First-principles data

According to DFT (PBEsol), TaSiC2 (P6_3mc, #186) (+2.4% isotropic strain within the (0001) plane) has a density of states within about 0.2 eV of the Fermi level of 0.335 states/eV per atom, an energy relative to the unstrained cell of 16.81 meV/atom and a mean in-plane stress, positive in tension of 9.245 GPa.
According to DFT (PBEsol), FeCoPtNi (Pmmm, #47) (-1.2% isotropic strain within the (010) plane) has a volume of 12 Å³/atom.